[r2SCAN-D4//ωB97X-D3(BJ)] gas-phase dissociative ionization e⁻ + c-C4F6 → C4F5⁺ (SMILES F[C]1C(F)=C(F)C1(F)F) + F + 2 e⁻, parent molecule: hexafluorocyclobutene: thermochemical threshold energy at 0 K = 12.89 eV
[PBE0-D3(BJ)/SMD//B3LYP-D4 with no outer waters] the aqueous equilibrium [RuO2F(OH)(H2O)] + HF ⇌ [RuO2F2(H2O)] + H2O (remark: not checked against measurements, and ωB97M-V/SMD's mean absolute error on binding constants is 8.1 log units): log10 of the equilibrium constant at 25 °C = -0.9